First-principles data

Task: estimate the DFT (r2SCAN) result for Mg2Ir2PdZn5 (P4/mbm, #127).
Answer: resistivity times mean free path along worst axis 18.1 ×10⁻¹⁶ Ω m²

Q: What does r2SCAN + spin-orbit coupling give for Pb2TiO(SeO3)2ClF (P21, #4)?
A: The valence spin splitting is 5 meV and the conduction spin splitting is 0.00 meV.

Q: What does r2SCAN+U give for AgHgNiF6 (C2/c)?
A: The volume is 13.9 Å³/atom.

Q: What does DFT (r2SCAN) give for Cs2TiH4F10 (P21/c, #14)?
A: The distance to the next valence band is 0.00 eV.

Task: estimate the DFT (r2SCAN) result for β-niobium(V) oxynitride.
Answer: mean Bader basin volume (Nb) 9.2 Å³, mean Bader basin volume (O) 11.6 Å³ and mean Bader basin volume (N) 11.4 Å³

Q: What does r2SCAN+rVV10 give for RbKAgSb (P21/m, #11)?
A: The quadrupole coupling size (K) is 1.15 MHz, the highest NQR line (K) is 0.621 MHz, the field gradient Vzz (Ag) is -18.9 ×10²¹ V/m², the field gradient's asymmetry (Ag) is 0.14, the field gradient Vzz (Sb) is -9.26 ×10²¹ V/m² and the field gradient's asymmetry (Sb) is 0.73.

Q: What does hybrid DFT (HSE06) give for NiGeP3 (Cc, #9)?
A: The computed band gap is 0.00 eV.

Task: estimate the r2SCAN+rVV10 result for C5H5NO5S (P212121, #19).
Answer: formation energy -0.46 eV/atom